Computed values

| formula | space group | system | functional | computed largest spacing between adjacent energy levels near the Fermi level [eV] | computed highest occupied to lowest unoccupied eigenvalue gap [eV] |
|---|---|---|---|---|---|
| Al2PAs | Pm | - | PBE0@PBE | 2.679 | 2.679 |
| SnHf2GeO8 | Immm | neutral O self-interstitial, 36-atom cell | HSE03 | 3.902 | 3.902 |
| Zn3Mg2S5 | R3m | - | RPBE | 2.775 | 2.775 |
| Sn2PtS3Se3 | - | sheet | HSE06@PBE | 1.780 | 1.780 |